First-principles data

crystal, space group, theory, remark, Poisson's ratio (Hill average), longitudinal speed of sound in a polycrystal [km/s], transverse speed of sound in a polycrystal [km/s], elastic Debye temperature [K]
Sr2YFeO6, "Fm-3m, cubic", DFT (PBEsol), not the ground state, 0.321, 6.611, 3.391, 484.0
Ti2CoRuPt2Al2, C222, HSE06 hybrid DFT, -, 0.279, 5.803, 3.211, 440.4